DFT results

Formula & System & Theory & Remark & Binding energy (positive if bound) relative to 2 separate atoms of interstitial H 6.0 Å into the amorphous InGaZnO4 (Fermi level at the VBM of amorphous InGaZnO4) [eV] \\
\hline
an O vacancy with added 2 H near the interface of amorphous SiO2 on amorphous InGaZnO4 & 2.2 Å into the amorphous InGaZnO4 from interface 1 & HSE06 & one site in one model; a lower structure may be missing; the passivant doesn't stay bonded at the defect; includes a wider rearrangement of the stack; an unsure charge correction; not checked against measurements & 0.37 \\